Computed values

Formula & Symmetry & System & Functional & Result \\
\hline
Sc2BiAlO6 & R3, no. 146 & - & GGA-PBE & calculated band gap Eg 2.79 eV \\
C14 Laves phase NbFe2 & P6_3/mmc, no. 194 & biaxially strained by +1% in the (0001) plane & GGA-PBE & strain perpendicular to the (0001) plane -0.713 % \\
TaWMoP3 & P3m1, no. 156 & uniaxially strained by +4.5% along [0001] & DFT-LDA & mean atomic volume 14.5 Å3/atom \\
Zr2Si3C5 & P3m1, no. 156 & - & HSE06@PBE & calculated band gap Eg 1.68 eV \\
Li2TaNbS6 & R3, no. 146 & - & GGA-PBE & calculated band gap Eg 0.59 eV \\
Cu2GaAlO4 & P-3m1, no. 164 & - & GGA-PBEsol & G_Hill 70.65 GPa; VRH Young's modulus 186.7 GPa; elastic tensor component C11 268.0 GPa; elastic tensor component C12 82.60 GPa; elastic tensor component C13 102.4 GPa \\
Pb2TiHfO6 & Amm2, no. 38 & at 3 GPa & HSE03 & calculated band gap Eg 3.15 eV \\
Mn3OsSi3 & Pnma, no. 62 & - & GGA-PBE & magnetic moment per atom 1.13 μ_B/atom \\